TiI4 adsorbed on Si(111), with one H on each top Si atom, coverage 0.87 per nm², intact | HSE06-D3//r2SCAN+rVV10 (remark: not checked against measurements) | adsorption energy (negative if bound) -0.76 eV
4H-SiC, vanadium atom occupying a Si lattice site next to a F atom occupying a C lattice site, 4H polytype, charge +3, spin 1/2, on the quasi-cubic site of C and the quasi-cubic site of Si, about C1 symmetry, nucleus: Si with 4 C at 1.85 to 1.94 Å and 1 V at 2.62 Å, 2.62 Å from the atom with the most spin | PBEsol on HSE06 geometries | net spin on the atom (in its Voronoi cell) 0.024 electrons
S-covered W(110) at a coverage of 14.2 S atoms/nm², starting from the clean surface, 0.85 nm² cell | RPBE//r2SCAN+rVV10 (remark: a rebuilt layer, which a real surface needn't reach; r2SCAN+rVV10 missed its lab check on level shifts) | work function 6.18 eV | change in work function from the unmodified surface 1.53 eV
β-Si3N4 (0001) with surface densities of 6.0 nm⁻² for OH and 6.0 nm⁻² for NH, C atom (bonded to 3 H and Al; one of 2 alike) of intact adsorbed AlMe2Cl, coverage 0.67 per nm² | PBEsol ΔSCF on r2SCAN+rVV10 geometries (remark: not checked against measurements; the surface is metastable, as it has a lower form; a bond of the surface opens) | core-level C 1s binding-energy shift (relative to C bonded to 3 H and Al in gaseous AlMe2Cl) -1.96 eV
sapphire (Al2O3), La atom occupying an Al lattice site next to a Ga atom occupying an Al lattice site, charge -1, spin 1/2, about C1 symmetry, nucleus: Ga with 5 O at 1.98 to 2.26 Å, part of the defect and with the most spin | PBEsol on HSE06 geometries (remark: this charge is never the stable one; the isotropic part lacks core polarization) | isotropic ⁶⁹Ga hyperfine coupling a 7501 MHz | axial ⁶⁹Ga hyperfine coupling b (A∥ = a + 2b) 6.52 MHz
wurtzite ZnO (P6_3mc), Os atom occupying a Zn lattice site, in its lowest form at each charge | DD-r2SCAN (remark: not checked against measurements) | lowest principal value of the elastic dipole (positive if it expands the crystal) (charge +3, Fermi level at the valence band top) 11.8 eV | middle principal value of the elastic dipole (positive if it expands the crystal) (charge +3, Fermi level at the valence band top) 19.2 eV | highest principal value of the elastic dipole (positive if it expands the crystal) (charge +3, Fermi level at the valence band top) 19.6 eV
amorphous In-Ga-Zn oxide (In:Ga:Zn = 1:1:4), O atom (bonded to 1 In, 2 Ga and 1 Zn; 3.44 Å from the defect) at interstitial H (charge +1; as a hydroxyl; nearest metals Zn at 2.4 Å, Ga at 2.4 Å, Zn at 2.6 Å, In at 2.7 Å and Ga at 2.8 Å) | r²SCAN (remark: such values missed their lab check; a learned potential made the glass; includes a lasting rearrangement of the glass) | quadrupole coupling C_Q of ¹⁷O 2.02 MHz | field-gradient asymmetry η 0.80
SiO2 in the amorphous state, one NH3 molecule, at one cell's bottleneck, in a ring of 11 Si and 11 O atoms, centred 2.2 Å from the nearest atom of the undisturbed glass, closest contact H to O 2.10 Å | r2SCAN+rVV10 (remark: not checked against measurements; a learned potential made the glass; a lower path may be missing) | barrier to permeation (highest point of the easiest path through the glass, relative to the free gas) 0.43 eV | barrier to diffusion (highest point of the easiest path through the glass, relative to the lowest site) 1.18 eV | zero-point correction to the barrier to permeation 0.11 eV
monoclinic HfO2 (P2_1/c), Sc atom occupying a Hf lattice site next to a F atom occupying an O lattice site, charge -1, spin 1/2, on the O site with 3 Hf at a mean 2.08 Å, about C1 symmetry, nucleus: O with 4 Hf at 2.12 to 2.28 Å, 2.13 Å from the atom with the most spin | PBEsol on HSE06 geometries | isotropic ¹⁷O hyperfine coupling a -1.15 MHz | axial ¹⁷O hyperfine coupling b (A∥ = a + 2b) -6.01 MHz | quadrupole coupling eQVzz/h of ¹⁷O 0.30 MHz | net spin on the atom (in its Voronoi cell) 0.077 electrons
HF attack on a SiF3-OSi(OH)3 cluster representing SiO2 with Si–O bond rupture in aqueous medium, 1 further explicit water, etchant at 1 mol/L, associative path | LC-ωPBE-D3(BJ)/SMD//B3LYP-D4 (remark: this method missed its lab check; a structure keeps a stray imaginary mode) | Gibbs energy of the second intermediate relative to the separated reactants (adduct, 25 °C) 26.7 kJ/mol
OH adsorbed on Mo(321) precovered with 10.8 F per nm², 1.11 nm² cell | r2SCAN+rVV10//rev-vdW-DF2 (remark: the same calculation in rev-vdW-DF2 missed its lab check on clean surfaces) | formation energy (against H2O(g) and H2(g)) -1.16 eV | change in adsorption energy from the clean surface (positive if weaker) 0.83 eV
InGaZnO4 in the amorphous state, one Kr atom | r2SCAN+rVV10 (remark: not checked against measurements; a learned potential made the glass; in some cells a lower path may be missing, or the gas only turns or shifts at the saddle, or one of the path's saddles is unconfirmed, so the barrier may be too low) | barrier to permeation (highest point of the easiest path through the glass, relative to the free gas, median over 5 cells) 4.72 eV | barrier to permeation with zero-point energy (highest point of the easiest path through the glass, relative to the free gas, median over 5 cells) 4.74 eV
Al2O3-on-GaN heterostructure with (0001) substrate orientation, N atom (bonded to 1 H at 1.01 Å and 3 Ga at 1.95 to 1.97 Å; bonded to the added H; 1.2 Å into the GaN from the interface at the Ga face (0001) of GaN) at interstitial H (charge +1; 2.2 Å into the GaN from the interface at the Ga face (0001) of GaN) in a stack | HSE06 (remark: one small model of the interface; the glass has partly ordered) | intrinsic-atomic-orbital (IAO) charge of N (ground state) -0.79 e
GaAs(100)-(2×2), ending in As dimers with one H each, etch step *AsH + HI(g) → I (on 2 Ga) + *AsH-H (HI splitting its H-I bond), 1.28 nm² cell | RPBE//r2SCAN+rVV10 (remark: not checked against measurements) | adsorption energy before reaction (negative if bound) 0.14 eV | reaction energy (from the separated reactants to the product) -0.49 eV
pre-reaction complex for the gas-phase abstraction reaction RuH2(PF3)4 + CH3 → RuH(PF3)4 + CH4, doublet | ωB97X-D3(BJ) | entropy at 298 K and 1 bar relative to the separated reactants -86.6 J/(mol K) | total Hirshfeld charge on the first reactant's atoms -0.01 e | net spin population on the first reactant's atoms 0.05
layer of (001)-oriented m-HfO2 with an amorphous SiO2 underlayer, O vacancy (charge -2; 5.9 Å into the monoclinic HfO2 from the interface; nearest its centre are Hf at 1.8 Å, Hf at 1.9 Å and Hf at 2.0 Å) in a stack | PBEsol on HSE06 geometries (remark: atoms' shifts narrowly missed their lab check; one small model of the interface) | initial-state Hf 4f binding-energy shift caused by the defect (one atom 1.8 Å from the defect's centre) -0.73 eV | initial-state Hf 4f binding-energy shift caused by the defect (one atom 1.9 Å from the defect's centre) -0.40 eV | initial-state Hf 4f binding-energy shift caused by the defect (one atom 2.0 Å from the defect's centre) -0.84 eV | initial-state O 1s binding-energy shift caused by the defect (one atom 2.5 Å from the defect's centre) -0.22 eV | initial-state O 1s binding-energy shift caused by the defect (one atom 2.6 Å from the defect's centre) -0.14 eV | initial-state O 1s binding-energy shift caused by the defect (one atom 2.7 Å from the defect's centre) -0.20 eV